DFT results

[r2SCAN meta-GGA] monoclinic Ba3ScInN4 (P2_1/m): volume = 22.7 Å³/atom
[HSE06 hybrid DFT] monoclinic Al2WO5 (P2_1/c): volume = 9.4 Å³/atom
[r2SCAN meta-GGA] tetragonal HfMo2Mn (P4/nmm): density = 10.54 g/cm³, energy above competing phases = 52 meV/atom, cohesive energy = 5.30 eV/atom, states at Fermi level = 0.62 per eV per atom
[spin-polarised G0W0@HSE06 (with r2SCAN+U's spin-orbit coupling added)] orthorhombic Sr2Cu3O5 (Immm): splitting of the conduction edge between the spins by G0W0 from HSE06 with spin-orbit coupling = 0.00 eV, band gap by G0W0 from HSE06 with spin-orbit coupling = 3.22 eV, margin from the conduction edge up to the lowest empty d level by G0W0 from HSE06 with spin-orbit coupling = 0.00 eV
[DFT (PBEsol)] cubic FrK2As (Fm-3m): formation energy = -0.25 eV/atom
[r2SCAN+rVV10] RuPSe (P21/c): density = 7.17 g/cm³, cohesive energy = 4.87 eV/atom [experimental value: density 7.14 g/cm³ (arsenopyrite type, 298 K, X-ray density)]
[r2SCAN+U] tetragonal NiAs2O4 (P4_2/mbc): shear modulus = 31 GPa, Young's modulus = 81 GPa
[r2SCAN meta-GGA] LiMn2Al (Fm-3m): magnetic moment = 0.00 μB/atom
[r2SCAN+rVV10] triclinic Re(NH3)2O(OH)2·2H2O (P-1): formation energy = -0.84 eV/atom
[r2SCAN meta-GGA] triclinic Sr3YGaN4 (P-1), no spin: formation energy = -0.93 eV/atom
[r2SCAN+U+rVV10] rhombohedral VSeF2 (R-3m) (remark: the magnetic order is undecided): largest atomic moment = 2.29 μB, magnetisation = 0.55 T, size of the spin polarisation at Fermi level = 0.00 %, lead of parallel spins over the best other order = 0.0 meV per magnetic atom
[r2SCAN meta-GGA] triclinic Ag2GaBO4 (P-1): formation energy = -1.51 eV/atom
[r2SCAN meta-GGA] CoNi2Ge2 (C2/m): largest atomic moment = 0.87 μB, magnetisation = 0.00 T, size of the spin polarisation at Fermi level = 0.00 %, lead of parallel spins over the best other order = -16 meV per magnetic atom
[r2SCAN+rVV10] Sn3O4 (C2/m): bulk modulus = 42 GPa
[r2SCAN meta-GGA] rhombohedral ZnPdF6 (R-3): density = 4.91 g/cm³, energy above competing phases = -78 meV/atom, cohesive energy = 3.23 eV/atom [experimental value: density 4.9 g/cm³ (LiSbF6 type, X-ray)]
[r2SCAN meta-GGA] trigonal Ge2TeO6 (P-31m): volume = 10.9 Å³/atom